Computed values

PBEsol on HSE06 geometries gives Ge on Ga's site next to Mn on Ga's site in wurtzite GaN (P63mc) (charge +1, spin 2, about C1 symmetry) a total gallium spin population of 0.14 electrons, a total germanium spin population of 0.01 electrons, a total manganese spin population of 3.56 electrons and a total nitrogen spin population of 0.29 electrons.
hybrid DFT (HSE06) gives a nearest-neighbor Mg_Ga–Zn_Ga pair in β-gallium sesquioxide (C2/m, no. 12) (defect charge -1, S = 1/2, Ga positions (4 × O, d_avg = 1.84 Å) and (6 × O, d_avg = 2.00 Å), ~C1 point symmetry) a total gallium spin population of -0.01 electrons, a total magnesium spin population of 0.00 electrons, a total oxygen spin population of 1.01 electrons and a total zinc spin population of 0.01 electrons.